Calculated properties

crystal & space group & theory & result \\
\hline
K2Cd(SeO3)2 & R-3m & r2SCAN meta-GGA & nearest-neighbour Se–O distance 1.70 angstrom; nearest-neighbour Cd–O distance 2.32 angstrom; nearest-neighbour K–O distance 2.80 angstrom \\
(NH4)4(CO3)(HCO3)2·H2O & #42 & r2SCAN+rVV10 & nearest-neighbour H–O distance 0.98 angstrom; nearest-neighbour H–N distance 1.03 angstrom; nearest-neighbour C–O distance 1.26 angstrom \\
LaMg2Au2Ge2 & #166 & r2SCAN meta-GGA & nearest-neighbour Au–Ge distance 2.66 angstrom; nearest-neighbour Mg–Au distance 2.72 angstrom; nearest-neighbour La–Ge distance 3.17 angstrom \\
Ta3RhBe8 & #156 & r2SCAN meta-GGA & smallest beryllium–beryllium separation d_min 2.22 angstrom; nearest-neighbour Ta–Be distance 2.61 angstrom; nearest-neighbour Rh–Be distance 2.63 angstrom \\
Ba4P & #8 & r2SCAN+rVV10 & nearest-neighbour Ba–P distance 3.25 angstrom \\
Sr2ZnSbO6 & I4/m & r2SCAN meta-GGA & nearest-neighbour Sb–O distance 1.97 angstrom; nearest-neighbour Zn–O distance 2.04 angstrom; nearest-neighbour Sr–O distance 2.63 angstrom \\
Mg5Pd3 & #189 & r2SCAN meta-GGA & nearest-neighbour Mg–Pd distance 2.73 angstrom \\
KSrFeCl5 & #15 & r2SCAN+U+rVV10 & nearest-neighbour Fe–Cl distance 2.32 angstrom; nearest-neighbour Sr–Cl distance 2.77 angstrom; nearest-neighbour K–Cl distance 3.01 angstrom \\
Am2Ge & #189 & r2SCAN meta-GGA & nearest-neighbour Am–Ge distance 2.98 angstrom \\
RbCrSe2 & #166 & r2SCAN+rVV10 & nearest-neighbour Cr–Se distance 2.58 angstrom; nearest-neighbour Rb–Se distance 3.34 angstrom \\
Ru2In2Ga & #127 & r2SCAN meta-GGA & nearest-neighbour Ru–Ga distance 2.49 angstrom; nearest-neighbour Ru–In distance 2.72 angstrom \\
C34H30N2NiO12 & P-1 & r2SCAN+rVV10 & nearest-neighbour H–O distance 0.98 angstrom; nearest-neighbour H–C distance 1.08 angstrom; nearest-neighbour C–O distance 1.24 angstrom; nearest-neighbour N–C distance 1.34 angstrom; smallest carbon–carbon separation d_min 1.35 angstrom; nearest-neighbour Ni–O distance 2.05 angstrom \\